Computed values

* wurtzite-stannite Ag2ZnGeS4: DFT (r2SCAN) (remark: signs depend on the cell's orientation) electronic contribution to the electro-optic coefficient r33 -2.66 pm/V, electronic contribution to the electro-optic coefficient r23 1.11 pm/V, electronic contribution to the electro-optic coefficient r42 1.08 pm/V, electronic contribution to the electro-optic coefficient r51 0.07 pm/V, electronic contribution to the electro-optic coefficient r13 0.08 pm/V
* InGa7N8 [Cm]: DFT (r2SCAN) (remark: signs depend on the cell's orientation) electronic contribution to the electro-optic coefficient r11 -0.36 pm/V, electronic contribution to the electro-optic coefficient r21 0.21 pm/V, electronic contribution to the electro-optic coefficient r31 0.22 pm/V, electronic contribution to the electro-optic coefficient r62 0.21 pm/V, electronic contribution to the electro-optic coefficient r53 0.21 pm/V, electronic contribution to the electro-optic coefficient r42 0.20 pm/V
* DyNiSb [F-43m]: DFT (r2SCAN) (remark: signs depend on the cell's orientation) electronic contribution to the electro-optic coefficient r41 2.89 pm/V
* BiCu2GaSe4 [I-42m]: r2SCAN and r2SCAN+rVV10 (remark: signs depend on the cell's orientation) electronic contribution to the electro-optic coefficient r41 1.65 pm/V, electronic contribution to the electro-optic coefficient r63 1.45 pm/V
* NaZn(CO3)(OH) [Pc]: DFT (r2SCAN) (remark: signs depend on the cell's orientation) electronic contribution to the electro-optic coefficient r23 1.05 pm/V, electronic contribution to the electro-optic coefficient r42 1.02 pm/V, electronic contribution to the electro-optic coefficient r33 -0.74 pm/V, electronic contribution to the electro-optic coefficient r62 0.06 pm/V, electronic contribution to the electro-optic coefficient r21 0.04 pm/V, electronic contribution to the electro-optic coefficient r13 0.01 pm/V
* BiAlTeO6 [P312]: DFT (r2SCAN) (remark: signs depend on the cell's orientation) electronic contribution to the electro-optic coefficient r22 0.70 pm/V, electronic contribution to the electro-optic coefficient r41 0.00 pm/V
* zirconium pentatelluride [Cm]: r2SCAN and r2SCAN+rVV10 (remark: signs depend on the cell's orientation) electronic contribution to the electro-optic coefficient r42 1.49 pm/V, electronic contribution to the electro-optic coefficient r11 -4.61 pm/V, electronic contribution to the electro-optic coefficient r51 -1.69 pm/V, electronic contribution to the electro-optic coefficient r62 -0.05 pm/V, electronic contribution to the electro-optic coefficient r21 -0.02 pm/V, electronic contribution to the electro-optic coefficient r53 -0.95 pm/V
* Zn2GaSbO6 [R3]: DFT (r2SCAN) (remark: signs depend on the cell's orientation) electronic contribution to the electro-optic coefficient r13 -0.26 pm/V, electronic contribution to the electro-optic coefficient r51 -0.27 pm/V, electronic contribution to the electro-optic coefficient r11 -0.14 pm/V, electronic contribution to the electro-optic coefficient r22 -0.11 pm/V, electronic contribution to the electro-optic coefficient r33 0.04 pm/V, electronic contribution to the electro-optic coefficient r41 0.00 pm/V
* TiSnO4 [Cm]: DFT (r2SCAN) (remark: signs depend on the cell's orientation) electronic contribution to the electro-optic coefficient r33 0.71 pm/V, electronic contribution to the electro-optic coefficient r42 0.39 pm/V, electronic contribution to the electro-optic coefficient r11 -0.38 pm/V, electronic contribution to the electro-optic coefficient r62 -0.16 pm/V, electronic contribution to the electro-optic coefficient r13 0.13 pm/V, electronic contribution to the electro-optic coefficient r51 0.19 pm/V
* CdZn4Te5 [P3m1]: r2SCAN and r2SCAN+rVV10 (remark: signs depend on the cell's orientation) electronic contribution to the electro-optic coefficient r33 -4.41 pm/V, electronic contribution to the electro-optic coefficient r13 1.55 pm/V, electronic contribution to the electro-optic coefficient r51 1.50 pm/V, electronic contribution to the electro-optic coefficient r22 0.09 pm/V
* MgZnTeSe [R3m]: r2SCAN and r2SCAN+rVV10 (remark: signs depend on the cell's orientation) electronic contribution to the electro-optic coefficient r22 -2.00 pm/V, electronic contribution to the electro-optic coefficient r33 2.11 pm/V, electronic contribution to the electro-optic coefficient r13 -0.91 pm/V, electronic contribution to the electro-optic coefficient r51 -0.97 pm/V
* MgHgSe2 [Cm]: r2SCAN and r2SCAN+rVV10 (remark: signs depend on the cell's orientation) electronic contribution to the electro-optic coefficient r11 4.31 pm/V, electronic contribution to the electro-optic coefficient r42 -3.15 pm/V, electronic contribution to the electro-optic coefficient r23 -2.90 pm/V, electronic contribution to the electro-optic coefficient r31 -2.33 pm/V, electronic contribution to the electro-optic coefficient r62 -2.40 pm/V, electronic contribution to the electro-optic coefficient r21 -2.22 pm/V
* Ba3B6O11F2 [P21]: DFT (r2SCAN) (remark: signs depend on the cell's orientation) electronic contribution to the electro-optic coefficient r22 -0.63 pm/V, electronic contribution to the electro-optic coefficient r61 0.45 pm/V, electronic contribution to the electro-optic coefficient r12 0.45 pm/V, electronic contribution to the electro-optic coefficient r32 0.26 pm/V, electronic contribution to the electro-optic coefficient r63 0.32 pm/V, electronic contribution to the electro-optic coefficient r41 0.32 pm/V
* Ca2VO3(AsO4) [Cm]: DFT (r2SCAN) (remark: signs depend on the cell's orientation) electronic contribution to the electro-optic coefficient r11 -2.81 pm/V, electronic contribution to the electro-optic coefficient r13 0.90 pm/V, electronic contribution to the electro-optic coefficient r51 0.95 pm/V, electronic contribution to the electro-optic coefficient r62 0.04 pm/V, electronic contribution to the electro-optic coefficient r42 -0.20 pm/V, electronic contribution to the electro-optic coefficient r23 -0.20 pm/V
* Na2PtF6 [P321]: DFT (r2SCAN) (remark: signs depend on the cell's orientation) electronic contribution to the electro-optic coefficient r41 0.00 pm/V, electronic contribution to the electro-optic coefficient r11 0.00 pm/V
* Mg2CdTe3 [Cc]: r2SCAN and r2SCAN+rVV10 (remark: signs depend on the cell's orientation) electronic contribution to the electro-optic coefficient r33 3.20 pm/V, electronic contribution to the electro-optic coefficient r21 2.20 pm/V, electronic contribution to the electro-optic coefficient r62 2.19 pm/V, electronic contribution to the electro-optic coefficient r11 -2.16 pm/V, electronic contribution to the electro-optic coefficient r23 -1.56 pm/V, electronic contribution to the electro-optic coefficient r42 -1.55 pm/V
* NbOI3 [C2]: r2SCAN and r2SCAN+rVV10 (remark: signs depend on the cell's orientation) electronic contribution to the electro-optic coefficient r22 -3.61 pm/V, electronic contribution to the electro-optic coefficient r32 -1.49 pm/V, electronic contribution to the electro-optic coefficient r12 -1.49 pm/V, electronic contribution to the electro-optic coefficient r43 -1.64 pm/V, electronic contribution to the electro-optic coefficient r61 -1.63 pm/V, electronic contribution to the electro-optic coefficient r52 0.00 pm/V
* BiGaTe [Pm]: r2SCAN and r2SCAN+rVV10 (remark: signs depend on the cell's orientation) electronic contribution to the electro-optic coefficient r33 -0.64 pm/V, electronic contribution to the electro-optic coefficient r11 -2.00 pm/V, electronic contribution to the electro-optic coefficient r62 1.77 pm/V, electronic contribution to the electro-optic coefficient r21 1.31 pm/V, electronic contribution to the electro-optic coefficient r51 -0.88 pm/V, electronic contribution to the electro-optic coefficient r53 0.40 pm/V
* SrSnTeO6 [P312]: DFT (r2SCAN) (remark: signs depend on the cell's orientation) electronic contribution to the electro-optic coefficient r22 -0.17 pm/V, electronic contribution to the electro-optic coefficient r41 0.00 pm/V
* HfZr3O8 [P1]: DFT (r2SCAN) (remark: signs depend on the cell's orientation) electronic contribution to the electro-optic coefficient r32 0.92 pm/V, electronic contribution to the electro-optic coefficient r22 -1.51 pm/V, electronic contribution to the electro-optic coefficient r12 0.47 pm/V, electronic contribution to the electro-optic coefficient r43 0.91 pm/V, electronic contribution to the electro-optic coefficient r61 0.50 pm/V, electronic contribution to the electro-optic coefficient r33 -0.03 pm/V